r2SCAN+rVV10 predicts that the reaction Ca-O + H2O → Ca-OH + H-O of one molecule with one Ca-O bond in a-CaMgSi2O6 (at one 2.24 Å bond picked for a low transition state, with the attacked Ca bonded to 5 O, and the leaving O to 1 Si, 1 Mg and 1 Ca at angles of 99° and 107° to the bond, with the molecule beside it, before it reacts) (remark: a learned potential made the glass; other bonds change too) has a QTAIM charge of the attacked Ca center of 1.61 e, an AIM charge on the departing oxygen atom of -1.59 e, an AIM charge on the oxygen atom from the reactant molecule of -1.38 e and an AIM charge on the hydrogen atom being transferred of 0.64 e.